When the etch step (*O)SiF3 + HF(g) + NH3(g) → *OH + NH3(g) + SiF4(g) (HF breaking the last Si-O back bond, with NH3 as the proton's relay; once the site has reacted with 1 HF) on hydroxylated α-quartz SiO2(0001) surface with a geminal silanol density of 9.7 OH/nm² (1.44 nm² cell) is calculated with RPBE//r2SCAN+rVV10 (remark: r2SCAN+rVV10 missed its lab check on barriers; a barrierless path may exist; a lower path may exist), the E_a from the initial state of the path is 1.30 eV, the TS energy relative to separated reactants is 0.58 eV, the barrier for the reverse step, starting from the adsorbed products is 1.57 eV and the effective activation energy E_a,eff (largest uphill climb from any state to a later one, desorption included) is 1.30 eV.

We ran rev-vdW-DF2//r2SCAN+rVV10 on the reaction CH3* + H* → CH4(g) (recombinative desorption) at two bonded surface atoms (Ga-CH3 and N-H) on otherwise clean GaN(10-10), strained by −1.5% in its plane (1.28 nm² cell) (remark: r2SCAN+rVV10 missed its lab check on barriers) and found that its activation energy is 2.37 eV and its ΔE‡_rev (adsorbed products) is 1.03 eV.

When the etch step Br2(g) → Br (on a further Ge) + Br (on a further Ge), with the surface's Ge-Ge and Ge-Ge parted, and Ge-H formed (the first reaction of Br2 near the Ge-Ge back bond of (*Ge)GeBr3) on H/Ge(111) at a coverage of one H on every top-layer Ge atom (1.25 nm² cell) is calculated with r2SCAN+rVV10 (remark: this method missed its lab check on barriers; a lower path may exist; another bond may react more easily), the E_a (from the adsorbed state) is 0.75 eV, the barrier height relative to the separated reactants is 0.33 eV, the backward activation energy E_a,b is 0.61 eV and the overall barrier height (largest energy of any state relative to any preceding state) is 0.75 eV.

We ran rev-vdW-DF2//r2SCAN+rVV10 on the etch step (*Si)3Si(OH) + H2O(g) + H2O(g) → (*Si)2Si(OH)2 + *SiH + H2O(g) (H2O breaking the Si-Si back bond, with a second H2O as the proton's relay) on Si(111) surface with each topmost Si atom capped by a single OH (1.15 nm² cell) (remark: r2SCAN+rVV10 missed its lab check on barriers; a barrierless path may exist; a higher saddle may lie on the way; the saddle covers only a later part of the step) and found that its E_a (from the adsorbed state) is 2.37 eV and its barrier height relative to the separated reactants is 0.68 eV.

We ran ωB97M-V//r2SCAN+rVV10 on the ligand transfer F* + SiBr4 → Br* + SiFBr3, which hands Br to a top In atom (originally bonded to 3 O and 3 F) on F-covered bixbyite In2O3(111) with 3.4 F atoms per nm² (1.78 nm² cell) (remark: r2SCAN+rVV10 missed its lab check on barriers; a higher saddle may lie on the way; a lower path may exist; the barrier may be largely the molecule's release from another site; the reagent may bind far more strongly at the surface's O) and found that its E_a from the adsorbed state is 1.11 eV and its effective activation energy E_a,eff (largest uphill climb from any state to a later one, desorption included) is 1.11 eV.

We ran r2SCAN+rVV10 on the reaction CH3* + H* → CH4(g) (recombinative desorption) at two bonded surface atoms (In-CH3 and P-H) on otherwise clean InP(111)A 2×2 surface (1.80 nm² cell) (remark: this method missed its lab check on barriers; a higher saddle may lie on the way) and found that its activation energy is 1.70 eV and its ΔE‡_rev (adsorbed products) is 2.14 eV.

We ran HSE06-D3(BJ)//r2SCAN+rVV10 on the ligand transfer F* + Zn(C2H5)2 → C2H5* + ZnF(C2H5), which hands C2H5 to a top Al atom (originally bonded to 3 O and 3 F) on fluorinated α-Al2O3(0001), with 15.3 F per nm² (1.37 nm² cell) (remark: r2SCAN+rVV10 missed its lab check on barriers) and found that its E_a from the adsorbed state is 1.81 eV, its TS energy relative to separated reactants is 1.29 eV, its barrier for the reverse step, starting from the adsorbed products is 0.30 eV and its effective activation energy E_a,eff (largest uphill climb from any state to a later one, desorption included) is 2.35 eV.

We ran RPBE//r2SCAN+rVV10 on the reaction F* + SiF3* → SiF4 (ligand's removal by a reducing agent's fragment; following SiF4 → SiF3* + F*; the grafted Si is bonded to one Co of the surface) on uncovered Co(0001) surface (0.84 nm² cell) (remark: not checked against measurements) and found that its activation energy is 0.55 eV and its ΔE‡_rev (adsorbed products) is 0.05 eV.

When the reaction GaMe3 → GaMe2* + Me* (dissociative adsorption) on bare (-111) surface of monoclinic ZrO2 (1.33 nm² cell) is calculated with RPBE//r2SCAN+rVV10 (remark: r2SCAN+rVV10 missed its lab check on barriers; the saddle may be that of another motion), the activation energy E_a measured from the adsorbed state is 0.09 eV, the E_TS relative to the separated reactants is 0.28 eV, the barrier ΔE‡ to the back reaction is 0.00 eV and the overall barrier height, max(E_j − E_i) over all states i and later states j is 0.29 eV.

When the reaction C3H8(g) → CH(CH3)2* + H* (dissociative adsorption; CH(CH3)2 goes to the In adatom and H to the N rest atom) at an adatom and the nearest rest atom (bare In and bare N) on clean InN(000-1)-2×2 with In adatoms (1.30 nm² cell) is calculated with RPBE//r2SCAN+rVV10 (remark: r2SCAN+rVV10 missed its lab check on barriers; a spin crossing wasn't calculated), the E_a from the adsorbed state is 0.59 eV, the transition state energy with respect to the isolated reactants is 0.83 eV, the ΔE‡_rev is 2.48 eV and the energetic span δE, max(E_j − E_i) with state j after state i is 0.83 eV.

When the ligand transfer Cl* + SiI(CH3)3 → I* + SiCl(CH3)3, which hands I to a top Ni atom (originally bonded to 5 Cl) on NiCl2(10-14) surface (1.44 nm² cell) is calculated with HSE06-D3(BJ)//r2SCAN+rVV10 (remark: r2SCAN+rVV10 missed its lab check on barriers), the E_a from the adsorbed state is 1.11 eV, the TS energy relative to separated reactants is 0.28 eV and the barrier for the reverse step, starting from the adsorbed products is 0.53 eV.

When the reaction N-SiH2(NEt2)* + NH3 + NH3 → N-SiH2(NH2)* + HNEt2 + NH3 (co-reactant's ligand exchange; following N-H* + SiH2(NEt2)2 → N-SiH2(NEt2)* + HNEt2; the grafted Si is bonded to one NH of the surface) on β-Si3N4(0001) with respective NH2 and NH surface densities of 6.0 and 6.0 nm⁻² (1.50 nm² cell) is calculated with r2SCAN+rVV10 (remark: this method missed its lab check on barriers), the activation energy E_a measured from the adsorbed state is 1.13 eV, the E_TS relative to the separated reactants is 0.43 eV and the ΔE‡_rev (adsorbed products → TS) is 1.05 eV.

We ran RPBE//r2SCAN+rVV10 on the ligand transfer F* + Htfac → tfac* + HF (tfac = trifluoroacetylacetonate), which hands tfac to a top Hf atom (originally bonded to 5 F and 3 O) on fluorinated monoclinic HfO2(-111), with 18.3 F per nm² (1.31 nm² cell) (remark: r2SCAN+rVV10 missed its lab check on barriers; the barrier may be largely the molecule's release from another site; the starting site has a lower form; the surface is metastable, as it has a lower form) and found that its E_a from the adsorbed state is 1.86 eV, its TS energy relative to separated reactants is 2.39 eV and its barrier for the reverse step, starting from the adsorbed products is 0.03 eV.

We ran r2SCAN+rVV10 on the reaction Si-O + HF → Si-F + H-O of one molecule with one Si-O bond in a-La2Si2O7 (at one 1.64 Å bond picked for a low product, with the attacked Si bonded to 4 O, and the leaving O to 1 Si and 2 La at angles of 96° and 108° to the bond) (remark: barely checked against measurements; a learned potential made the glass; other bonds change too; probably about 0.2 eV too low, to judge by coupled cluster on molecules; the search is unsure in glasses with a metal; the highest of 2 saddles; includes the molecule's move from another atom, where it may react more easily; a higher saddle may lie on the way) and found that its energy barrier relative to the most stable pre-reaction complex at the bond is 1.07 eV.

When the reaction As (adatom) + P (top layer) → As (top layer) + P (adatom) (an adatom's exchange into the top layer) on clean InP(110) (1.47 nm² cell) is calculated with RPBE//r2SCAN+rVV10 (remark: not checked against measurements), the activation energy is 0.68 eV and the ΔE‡_rev is 0.52 eV.

We ran rev-vdW-DF2//r2SCAN+rVV10 on the ligand transfer F* + BBr3 → Br* + BFBr2, which hands Br to a top Al atom (originally bonded to 6 F) on alpha-AlF3 (01-12), 6-fold coordinated site (1.92 nm² cell) (remark: r2SCAN+rVV10 missed its lab check on barriers) and found that its E_a from the adsorbed state is 0.56 eV, its TS energy relative to separated reactants is -0.28 eV and its barrier for the reverse step, starting from the adsorbed products is 0.77 eV.